Simulation summary

We ran HSE06 on r²SCAN geometries on an O atom (bonded to 1 In and 2 Ga; 3.56 Å from the defect) at an O vacancy holding one H (charge +1; as H on metal; the missing O was bonded to 3 Ga; nearest metals Ga at 1.9 Å, Ga at 1.9 Å, Ga at 2.6 Å, In at 3.2 Å and Ga at 3.3 Å) in amorphous In-Ga oxide (In:Ga = 1:2) (remark: such values missed their lab check; a learned potential made the glass) and found that its electric quadrupole coupling constant C_Q of the O-17 nucleus is 6.68 MHz.

We ran r2SCAN meta-GGA on an interstitial nickel atom in normal spinel MgAl2O4 (remark: a lower state may be missing) and found that its μ_Ni in the PAW sphere at defect charge state q = +3 is 0.88 μ_B, its μ_Ni in the PAW sphere at defect charge state q = +2 is 1.62 μ_B and its μ_Ni in the PAW sphere at defect charge state q = +1 is 0.92 μ_B.

When the gas-phase dissociative ionization e⁻ + Nb(SiMe3)Cl4 → Nb(SiMe3)Cl3⁺ + Cl + 2 e⁻ is calculated with ωB97M-V//ωB97X-D3(BJ) (remark: not checked against measurements; a ground state's spin is unsure), the reaction threshold energy from thermochemistry at 0 K is 10.48 eV.

We ran r2SCAN meta-GGA on B on C's site next to Sc on Si's site in 4H-SiC [P63mc] (in its lowest form at each charge) (remark: not checked against measurements) and found that its defect relaxation volume for q = 0 is 11.8 Å3, its slope of the defect formation energy versus biaxial strain in the (001) plane (tensile positive) for charge state 0 is -299 meV/%, its strain derivative of the defect formation energy for uniaxial stress along [100] (tensile strain positive), charge state 0, minimum over defect orientations is -178 meV/% and its highest slope of formation energy vs. tensile strain among defect orientations, uniaxial stress along [100], charge 0 is -90 meV/%.

We ran r²SCAN+rVV10//rev-vdW-DF2 on the splitting of adsorbed SiFCH3 into adsorbed SiCH3 and one fluorine adatom on the silicon-terminated (210) face of HfSi (axis lengths b < c < a) (remark: not checked against measurements) and found that its ΔE_rxn (species adsorbed separately) is 0.13 eV.

We ran r²SCAN ΔSCF on r²SCAN+rVV10 geometries on an O atom (in Cl2MoO; bonded to Mo) of the adsorbed product of the step MoO2Cl2 → MoOCl2* + O* on bare Cu(111) (coverage 1.14 per nm²) (remark: not checked against measurements; not fully relaxed in its magnetic state; the product may have lower forms) and found that its O 1s binding energy shift relative to O bonded to Mo in gas-phase MoO2Cl2 (work function of the adsorbate-free surface added) is -3.16 eV, its O 1s BE shift, initial-state part (adsorbate-free surface WF added, reference: O bonded to Mo in gas-phase MoO2Cl2) is -0.13 eV and its O 1s BE shift due to final-state effects, referenced to O bound to Mo in MoO2Cl2 vapor (WF of the adsorbate-free surface added to the BE) is -3.03 eV.

When substitutional scandium on the boron site in cubic BAs (M_tot = 1 μ_B at q = +1, M_tot = 0 μ_B at q = 0) is calculated with HSE06 hybrid DFT (remark: it has rearranged away from the named sites; from an extrapolated curve; such values missed their lab check), the structural relaxation energy of the q = +1 state from the atomic positions of the q = 0 state is 0.44 eV and the Huang–Rhys factor in charge state +1, starting from the geometry of charge state 0 is 26.

When an H atom (neighbours Zn at 1.81 Å (which has 3 O), In at 1.88 Å (3 O); nearest O at 2.78 and 2.86 Å) at an O vacancy holding one H (charge +1; as H on metal; the missing O was bonded to 2 In and 2 Zn; nearest metals Zn at 2.0 Å, In at 2.1 Å, In at 2.4 Å, Zn at 2.5 Å and Zn at 3.5 Å) in amorphous In-Ga-Zn-O (In:Ga:Zn = 2:1:3) is calculated with HSE06 on r²SCAN geometries (remark: such values missed their lab check, which had only other elements; a learned potential made the glass), the ²H QCC (C_Q) is 0.037 MHz and the electric field gradient asymmetry parameter is 0.75.

When the reaction CH3CO* → CH2CO* + H* on Pt(111) is calculated with r²SCAN+rVV10//rev-vdW-DF2 (remark: not checked against measurements), the ΔE_rxn (species adsorbed separately) is -0.05 eV.

When the aqueous conversion of [Hf(C6H5O)(OH)(H2O)6]²⁺ (dodecahedral, singlet, ligand bound by 1 phenolic O) to [Hf(C6H5O)(OH)(H2O)4]²⁺ (octahedral, singlet, ligand bound by 1 phenolic O) (balanced by liquid water; ligand, in any protonation state: phenolate) is calculated with ωB97M-V/SMD//B3LYP-D4 with 12 explicit outer waters and a learned potential's vibrations (remark: not checked against measurements; unsure by about 10 kJ/mol), the standard Gibbs energy change at 25 °C is 33.0 kJ mol⁻¹.

We ran r²SCAN with HSE06 band edges on interstitial Mo in Dy2O3 [Ia-3] (remark: a lower state may be missing; less sure for a partly filled d or f shell; a charge may not be stable; the host's gap may be too narrow) and found that its double donor level (+2/+1) above Ev is 3.16 eV and its double donor level (+2/+1) below Ec is 2.30 eV.

When substitutional hafnium on the aluminum site paired with an oxygen vacancy in rhombohedral perovskite LaAlO3 (ground-state configuration in each charge state) is calculated with HSE06 hybrid DFT (remark: not checked against measurements), the donor level (+1/0) above Ev is 5.04 eV.

When a Ge DB (O_3 back-bonds) with added H near the GeO2/Ge(001) interface (3.6 Å into the a-GeO2 from interface 2) is calculated with HSE06 hybrid DFT (remark: one site in one model; a nearby site is lower; a lower state of another sort isn't counted; a lower structure may be missing; not checked against measurements), the H binding energy (positive if bound) relative to interstitial H 5.0 Å into amorphous GeO2, Fermi level at mid-gap of Ge is 1.52 eV.

We ran RPBE//rev-vdW-DF2 on the reaction HCHO* → HCO* + H* on Ru(0001) precovered with 3.1 Me-amd per nm² (1.59 nm² cell, Me-amd: N,N'-dimethylacetamidinate) (remark: any barrier to entering the layer is left out) and found that its apparent activation barrier, referenced to the gas-phase reactant is 0.07 eV.

We ran a mean-field microkinetic model on RPBE//rev-vdW-DF2 (worse than guessing on published processes) on NiAl ALD (thermal, substrate: Al-terminated NiAl(100), pulse 1: Ni(N,N'-dimethylacetamidinate)2, pulse 2: AlCl3, pulse 3: H2) (doses: 10 Pa for 2 s then 100 Pa for 10 s then 100 Pa for 10 s, with 5 s purges, Me-amd: N,N'-dimethylacetamidinate) (remark: this model missed its lab check; growth from the precursor alone may be false; the precursor already loosens a ligand as it lands; the model has no sink for the precursor's carbon, so any that stays limits growth; unlimited, CVD-like growth from an endless supply of gas, off the film's composition, with solid C favoured) and found that its net Al GPC at 100 °C is 0.00 atoms/nm² and its net Ni GPC at 100 °C is 4.9 atoms/nm².

When the gas-phase abstraction Rh(EtCp)(CO)2 + H → Rh(cyclo[C(CH2CH2)CHCHCHCH])(CO)2 + H2 is calculated with PBE0-D3(BJ)//ωB97X-D3(BJ) (remark: the same calculation in ωB97M-V missed its lab check on activation energies), the enthalpy of the doublet transition state relative to the separated reactants at 298 K is 28.4 kJ mol⁻¹.

When the gas-phase ligand exchange Rh(Me-amd)(CO)2 + Zn(C2H5)2 → Rh(C2H5)(CO)2 + Zn(Me-amd)(C2H5) (Me-amd: N,N'-dimethylacetamidinate) is calculated with ωB97M-V//ωB97X-D3(BJ) (remark: not checked against measurements; the saddle lies below the separated products), the activation enthalpy at 298 K relative to the separated reactants on the singlet surface is -5.0 kJ mol⁻¹.

When the surface step W(C2H5)Cl5* + H* → WCl5* + C2H6* on the (110) face of tungsten is calculated with optB88-vdW//rev-vdW-DF2 (remark: this method puts whole depositions too far uphill), the ΔE_rxn (species adsorbed separately) is -2.72 eV.

We ran harmonic transition-state theory on r²SCAN+rVV10//rev-vdW-DF2 on the surface step Rh(CH3)(PF3)2* + H* → Rh(PF3)2* + CH4* on the (100) face of rhodium (remark: the same calculation in rev-vdW-DF2 missed its lab check on barriers; a ligand is bound by another atom than usual; the barrier may be far too high, as the path may not begin at the reactant's lowest pose) and found that its log10 of the backward rate constant in site⁻¹ s⁻¹ at 300 °C and unit coverages is 4.2.

When atomic F on the N-terminated ε-TaN(10-11) surface (most favorable site of the most weakly adsorbed atom at a surface coverage of 9.5 F atoms per nm² (8 per supercell), the rest left on the surface) is calculated with rev-vdW-DF2, the lowest of the three vibrational frequencies of F (host atoms fixed) is 202 cm⁻¹, the F vib. freq. (fixed host, 2nd highest of 3 modes) is 308 cm⁻¹ and the F local vibrational mode (LVM) frequency, highest of three, host frozen is 412 cm⁻¹.

When the breaking of the Si-Si bond by HF in aqueous solution (SiGe modeled as the cluster SiF3-Si(SiH3)2GeH3) (3 extra explicit H2O, [etchant] = 1 M, associative pathway) is calculated with ωB97M-V/SMD//B3LYP-D4 (remark: this method missed its lab check), the electronic energy of the post-reaction complex with respect to the separated reactants is -155.9 kJ mol⁻¹.

When Hf on Zr's site next to Y on Zr's site in monoclinic ZrO2 [P21/c] (charge -1, atom: Y with 7 O at 2.17 to 2.35 Å, part of the defect) is calculated with r2SCAN meta-GGA, the net Bader charge on Y in the ground state is 2.23 e.

We ran transition-state theory on r²SCAN+rVV10 on the etch step (*Ge)GeHF2 + HF(g) + H2O(g) → *GeH + GeHF3(g) + H2O(g) (HF breaking the last Ge-Ge back bond, with H2O as the proton's relay) on Ge(111) surface with each topmost Ge atom bonded to one H atom (A_cell = 1.25 nm²) (remark: this method missed its lab check on barriers; a lower path may exist) and found that its log₁₀ of the surface reaction rate constant k (s⁻¹) from the adsorbed state at 25 °C is -14.1, its log₁₀ of the surface reaction rate constant k (s⁻¹) from the adsorbed state at 250 °C is -3.0 and its log₁₀ of the surface reaction rate constant k (s⁻¹) from the adsorbed state at 600 °C is 3.0.

We ran ωB97M-V//ωB97X-D3(BJ) on the reactant complex (RC) of the oxidative addition RhH(CO)3(g) + H2S(g) → RhH2(SH)(CO)3(g) (spin multiplicity 1) (remark: not checked against measurements) and found that its relative enthalpy at 298 K (vs. separated reactants) is -23.0 kJ mol⁻¹.